Cr2Si [P4_2/mmc, #131] / r2SCAN / ΔH_f -0.11 eV per atom
MnFe2Pt [P4/mmm, #123] / r2SCAN / ΔH_f -0.21 eV per atom
Mn4Ta2O9 [P-3c1, #165] / r2SCAN+U / ΔH_f -2.62 eV per atom
LuScO3 [P6_3cm, #185] / r2SCAN / ΔH_f -3.81 eV per atom
CuAuGe [Pmm2, #25] / r2SCAN / ΔH_f 0.05 eV per atom
BeGeSb2 [I-42d, #122] / r2SCAN+rVV10 / ΔH_f 0.02 eV per atom
Hf2V2Zn3 [P6/mmm, #191] / r2SCAN / ΔH_f -0.21 eV per atom
Ag2MgSiTe4 [I-4, #82] / r2SCAN+rVV10 / ΔH_f -0.31 eV per atom